Computed values

We ran rVV10 on CsH2I [Pmmn, no. 59] (remark: doubtful) and found that its harmonic mean of the directional hole effective masses is 1.489 m_e.
We ran r2SCAN+D3(BJ)-ATM on AgIn2NaS2Te2 [C2, no. 5] and found that its harmonic mean of the directional hole effective masses is 0.398 m_e.
When BiIn4O12Sb3 [Pm, no. 6] is calculated with r2SCAN (remark: doubtful), the harmonic mean of the directional hole effective masses is 2.359 m_e.
We ran optB86b-vdW on BiNb2O8Sb [Cm, no. 8] and found that its harmonic mean of the directional hole effective masses is 2.237 m_e.
When GeSeSnTe [R3m, no. 160] is calculated with BEEF-vdW, the harmonic mean of the directional hole effective masses is 0.272 m_e, the polycrystalline shear modulus in the Voigt-Reuss-Hill approximation is 16.55 GPa, the E_VRH is 40.97 GPa, the second-order elastic constant C11 is 67.85 GPa and the second-order elastic constant C12 is 18.72 GPa.
We ran TPSS on PPdY [F-43m, no. 216] and found that its harmonic mean of the directional hole effective masses is 0.143 m_e.
When Al2SSe2 [Cm, no. 8] is calculated with r2SCAN, the harmonic mean of the directional hole effective masses is 0.863 m_e.
We ran r2SCAN+D3(BJ)-ATM on GeN4Y2Zn [I-4, no. 82] and found that its harmonic mean of the directional hole effective masses is 2.044 m_e.
When As2Na2Th [P-3m1, no. 164] is calculated with mTASK (remark: doubtful), the harmonic mean of the directional hole effective masses is 1.160 m_e.
We ran LDA on rubidium tetrachlorozincate (Rb2ZnCl4) [I4/mmm, no. 139] and found that its harmonic mean of the directional hole effective masses is 0.911 m_e.
We ran HSE06 on Al4AsIn2PSb4 [Cm, no. 8] and found that its harmonic mean of the directional hole effective masses is 0.168 m_e and its InAl2PSb2–InAl2AsSb2 mixing energy (P3m1 endmembers as reference) is -0.319 meV/atom.
When Br2Cl2Li2Zn [Cmm2, no. 35] is calculated with LDA, the harmonic mean of the directional hole effective masses is 0.901 m_e, the polycrystalline shear modulus in the Voigt-Reuss-Hill approximation is 7.51 GPa, the E_VRH is 20.15 GPa, the maximum phonon frequency at Γ (simulation cell) is 402.9 cm⁻¹, the ν (Hill average) is 0.341 and the speed of sound (longitudinal, polycrystalline) is 3.103 km/s.
When Ag2HgS2SeTeZr [P1, no. 1] is calculated with r2SCAN, the harmonic mean of the directional hole effective masses is 0.748 m_e.
We ran PBEsol+D3(BJ) on RbKMg2Sb2 [P4mm] and found that its harmonic mean of the directional hole effective masses is 0.473 m_e.
When Ca2MgO4Sr [Cmmm, no. 65] is calculated with HLE16, the harmonic mean of the directional hole effective masses is 1.139 m_e.
We ran AK13 on BaC4CaN4S4 [C2, no. 5] (remark: doubtful) and found that its harmonic mean of the directional hole effective masses is 3.598 m_e.
We ran r2SCAN+SOC on Ag2Cl6NaSc [R3, no. 146] (remark: doubtful) and found that its harmonic mean of the directional hole effective masses is 3.466 m_e.
We ran PBEsol on AsBa2O3S3Sc [Fmm2, no. 42] and found that its harmonic mean of the directional hole effective masses is 0.482 m_e and its maximum phonon frequency at Γ (simulation cell) is 662.2 cm⁻¹.
We ran HSE06 on Al3GaP3Sb [Pmm2, no. 25] (remark: doubtful) and found that its harmonic mean of the directional hole effective masses is 0.361 m_e.
We ran TASK on Cs3S3Sb [R3m, no. 160] (remark: doubtful) and found that its harmonic mean of the directional hole effective masses is 3.378 m_e.
When As4Li4MgZn3 [P-43m, no. 215] is calculated with SCAN, the harmonic mean of the directional hole effective masses is 0.194 m_e and the LiMgAs–LiZnAs mixing energy (F-43m endmembers as reference) is 13.86 meV/atom.
We ran optPBE-vdW on Cd2MgO5Zn2 [R3m, no. 160] and found that its harmonic mean of the directional hole effective masses is 0.374 m_e.
We ran PBEsol on CsH4P2Rb [Pm, no. 6] (remark: doubtful) and found that its harmonic mean of the directional hole effective masses is 0.697 m_e.
When H3Na2Rb [Immm, no. 71] is calculated with PBEsol, the harmonic mean of the directional hole effective masses is 1.717 m_e, the polycrystalline shear modulus in the Voigt-Reuss-Hill approximation is 12.68 GPa, the E_VRH is 30.68 GPa, the ν (Hill average) is 0.209 and the speed of sound (longitudinal, polycrystalline) is 4.084 km/s.